Crystal, Symmetry, Theory, Result
BiY2, "Pnma, orthorhombic", r2SCAN+rVV10, density of states at the Fermi level with spin-orbit coupling 0.52 per eV per atom
MnPt8, Immm, DFT-r2SCAN, elastic constant C44 89.4 GPa; elastic constant C55 100 GPa; elastic constant C66 56.0 GPa